formula & space group & case & theory & result \\
\hline
Al2B3N5 & R3m, rhombohedral & under an applied pressure of 10 GPa & PET-OMat-S (machine-learned potential) & volume 7.5 Å³ per atom \\
double perovskite Sr2AlNbO6 & - & uniaxial strain ε = -0.8% along [110] & DFT (PBEsol) & volume 11.7 Å³ per atom \\
In2Ga3N3Sb2 & R3m, rhombohedral & - & MACE-MPA-0 (machine-learned potential) & volume 18.8 Å³ per atom \\
ZnPbSn2P3Sb & P1, triclinic & ε_biax = +1% in the (100) plane & DFT (r2SCAN) & lattice constant a 5.924 Å; lattice constant b 6.251 Å; lattice constant c 6.955 Å; density 5.449 g/cm³; mean distance to the nearest neighbour 2.538 Å; shortest distance from Pb to its first shell of neighbours 2.818 Å \\